DFT results

DD-PBE0 on HSE06 geometries run on h-BN (P6₃/mmc), complex formed by a B-on-N antisite defect and a B-on-N antisite defect (B_N–B_N), at the measured lattice, charge -1, spin 1/2, about Cs symmetry, nucleus: B with 3 N at 1.45 to 1.47 Å, 3.1 Å from the atom with the most spin, mean of 2 alike finished: isotropic component of the boron-11 hyperfine interaction = 0.66 MHz, dipolar hyperfine coupling T of ¹¹B (A∥ = a_iso + 2T) = 0.82 MHz, C_Q(¹¹B) = 3.66 MHz, spin-up minus spin-down electron count in the atom's Voronoi cell = 0.013 electrons